Computed values

formula & space group & system & method & zero-phonon line for hole capture in charge state 0 [eV] & E$_{rel}$ (h⁺ capture at q = 0) [eV] & average vibrational quantum for hole capture by a center of charge 0 [meV] & Huang–Rhys factor (lower bound) for hole capture in the 0 charge state & classical hole capture barrier from the configuration coordinate diagram (initial charge 0) [eV] \\
\hline
ZnInGaO$_4$ & R3m, No. 160 & manganese at the zinc position (Mn$_{Zn}$) & DFT-HSE06 & 2.10 & 1.41 & 54 & 26.0 & 0.09 \\